- (010) AgAl3Ga4 surface (C2/m), thickness t = 4.3 Å: r2SCAN WF 4.49 eV
- (010) Al2Ba2Zn surface (Immm), thickness t = 13.7 Å: vdW-DF WF 2.45 eV
- (11-20) CoNi5Pt surface (R3m), thickness t = 6.4 Å: PBEsol WF 4.79 eV
- (11-20) In3Mg2Pd4 surface (P-3m1), thickness t = 4.5 Å: HSE06 WF 4.12 eV